First-principles data

Compound  Space group  System  Functional  Remark  Result
In<sub>2</sub>NP  P3m1, #156  (0001)-plane biaxial strain: +1.5%  PBEsol  -  calculated electronic band gap 0.00 eV
Mg<sub>2</sub>Zn<sub>4</sub>S<sub>5</sub>Te  P3, #143  -  HSE06  -  elastic stiffness c33 107.2 GPa; elastic stiffness c44 22.77 GPa; Poisson's ratio (Voigt–Reuss–Hill average) 0.319; longitudinal acoustic velocity (polycrystalline average) 5.141 km/s; transverse elastic wave velocity in the polycrystal 2.651 km/s; Debye temperature from elastic constants 314.3 K
Pd<sub>2</sub>Se<sub>2</sub>IBr<sub>3</sub>  Pm, #6  -  r2SCAN  doubtful: it includes the strain energy of another functional's geometry  E<sub>form</sub> -0.37 eV per atom
BaCa  P4/mmm  -  PBEsol  -  V/N 49.6 Å³/atom